Calculated properties

When WSi2C3 [P3m1] is calculated with TPSS, the density of states within about 0.4 eV of the Fermi level is 0.260 states/eV per atom.
When ordered TiGe0.5Si1.5 [Aem2] (in the W2GeSi3 lattice) is calculated with SCAN, the density of states within about 0.4 eV of the Fermi level is 0.718 states/eV per atom.
We ran DFT (PBEsol) on TiNbO4 [Pca21] (under biaxial strain of -3.6% in the (100) plane) and found that its density of states within about 0.4 eV of the Fermi level is 0.510 states/eV per atom, its spin polarisation near the Fermi level is 28.42 % and its largest spin moment on one atom is 0.337 μB.
We ran DFT (PBEsol) on MoNbN2 [P321] and found that its density of states within about 0.4 eV of the Fermi level is 0.532 states/eV per atom.
When Co3Ni2Si10 [R-3m] is calculated with DFT (PBE), the density of states within about 0.4 eV of the Fermi level is 0.247 states/eV per atom.
We ran r2SCAN+rVV10 on W3TaSe6Te2 [Pmm2] (remark: doubtful) and found that its density of states within about 0.4 eV of the Fermi level is 0.242 states/eV per atom.
We ran revTPSS on yavapaiite-type BaMoP2O8 (remark: doubtful) and found that its density of states within about 0.4 eV of the Fermi level is 0.225 states/eV per atom and its spin polarisation near the Fermi level is 99.95 %.
When Ti2VSnSe8 [P-3m1] (under biaxial strain of -3.6% in the (0001) plane) is calculated with DFT (PBE), the density of states within about 0.4 eV of the Fermi level is 0.403 states/eV per atom, the spin polarisation near the Fermi level is 23.49 % and the largest spin moment on one atom is 1.395 μB.